First-principles data

| Formula | Space group | Theory | Remark | Result |
|---|---|---|---|---|
| Ag3Cr | I4/mmm | r2SCAN | - | formation energy 0.16 eV/atom |
| V4Pt3Co | P4/mmm | AM05 | - | density of states within about 0.2 eV of the Fermi energy 1.412 states/eV per atom |
| F6InSb | R-3 | r2SCAN | doubtful | me* 0.61 m_0 |
| Al6IrLa | P4/mmm | r²SCAN-L | - | formation energy -0.61 eV/atom |